First-principles data

DFT-r2SCAN run on InGa3Al4P8 (space group R3m) (remark: without LO-TO splitting) finished: highest phonon wavenumber at q = 0 (without LO–TO splitting) = 479 cm⁻¹
SevenNet-l3i5 (machine-learned potential) run on Ag2NaInBr4 (space group P2/m) (remark: doubtful: it relaxed to a cell whose proportions differ from the given one's by over 8%; without LO-TO splitting) finished: highest phonon wavenumber at q = 0 (without LO–TO splitting) = 148 cm⁻¹
DFT (LDA) run on In4NAs2Sb (space group I-4) (remark: without LO-TO splitting) finished: highest phonon wavenumber at q = 0 (without LO–TO splitting) = 471 cm⁻¹
DFT-HSE06 run on CsCa2TaO5 (space group Immm) (remark: without LO-TO splitting) finished: highest phonon wavenumber at q = 0 (without LO–TO splitting) = 736 cm⁻¹
DFT (LDA) run on cubic CaSiO3 perovskite (space group Pm-3m), +1.5% biaxial strain in the (110) plane (remark: without LO-TO splitting) finished: highest phonon wavenumber at q = 0 (without LO–TO splitting) = 754 cm⁻¹
PET-OMat-S (machine-learned potential) run on KRb2TlCl6 (space group R-3) (remark: without LO-TO splitting) finished: highest phonon wavenumber at q = 0 (without LO–TO splitting) = 236 cm⁻¹
DFT-PBEsol run on Mg4BiPN6 (space group Cm) (remark: without LO-TO splitting) finished: highest phonon wavenumber at q = 0 (without LO–TO splitting) = 906 cm⁻¹
DFT-HSE06 run on MgScZn4 (space group Pmmm) (remark: without LO-TO splitting) finished: highest phonon wavenumber at q = 0 (without LO–TO splitting) = 237 cm⁻¹
DFT-PBEsol run on In4Sb3Bi (space group P-43m), (001) plane strained biaxially by +3% (remark: without LO-TO splitting) finished: highest phonon wavenumber at q = 0 (without LO–TO splitting) = 161 cm⁻¹
DFT-PBEsol run on LaPdGaAl2 (space group Imm2) (remark: without LO-TO splitting) finished: highest phonon wavenumber at q = 0 (without LO–TO splitting) = 324 cm⁻¹
DFT-r2SCAN run on Sr6Bi3IBr2 (space group C2/m), (001) plane strained biaxially by +4.5% (remark: without LO-TO splitting) finished: highest phonon wavenumber at q = 0 (without LO–TO splitting) = 124 cm⁻¹
PET-OMAD-S (machine-learned potential) run on SrCaAuAg (space group Amm2) (remark: without LO-TO splitting) finished: highest phonon wavenumber at q = 0 (without LO–TO splitting) = 162 cm⁻¹
DFT-r2SCAN run on Ni2Ga2Sn (space group P-3m1) (remark: without LO-TO splitting) finished: highest phonon wavenumber at q = 0 (without LO–TO splitting) = 265 cm⁻¹
HSE06+D3(BJ) run on V3S2 (space group I4/mmm), 6 GPa (remark: without LO-TO splitting) finished: highest phonon wavenumber at q = 0 (without LO–TO splitting) = 452 cm⁻¹
PET-OMat-S (machine-learned potential) run on Ti7Mo (space group P4/mmm) (remark: without LO-TO splitting) finished: highest phonon wavenumber at q = 0 (without LO–TO splitting) = 233 cm⁻¹
PET-OMat-S (machine-learned potential) run on SrAg2GeSi (space group I4mm) (remark: without LO-TO splitting) finished: highest phonon wavenumber at q = 0 (without LO–TO splitting) = 320 cm⁻¹